Simulation summary

With r2SCAN+U, we obtain for cubic Ni2Tm2O7 (#227) an average volume per atom of 10 A^3/atom. With r2SCAN+U, we obtain for Mg4NiO5 (Ama2) an average volume per atom of 9 A^3/atom.